Computed values

NASICON-type silver titanium phosphate, p-type carriers by r2SCAN + SOC => Seebeck coefficient S at T = 300 K and doping concentration 1e+18 cm⁻³ 680 μV K⁻¹, Seebeck coefficient S at T = 300 K and doping concentration 1e+19 cm⁻³ 482 μV K⁻¹, Seebeck coefficient S at T = 300 K and doping concentration 1e+20 cm⁻³ 291 μV K⁻¹, Seebeck coefficient S at T = 300 K and doping concentration 1e+21 cm⁻³ 134 μV K⁻¹
Mg2Mn(PO4)2 (space group P21/c) by r2SCAN+U => mean linear CTE at 300 K 6.9 10⁻⁶/K, mean coefficient of linear thermal expansion from 300 to 1000 K 8.5 10⁻⁶/K, fully quasi-harmonic thermal expansion coefficient at 300 K 7.1 10⁻⁶/K, average Gruneisen parameter at 300 K 0.66, (∂P/∂T)_V at 300 K 1.4 MPa/K, ZPE-induced relative change in equilibrium volume 0.85 % of volume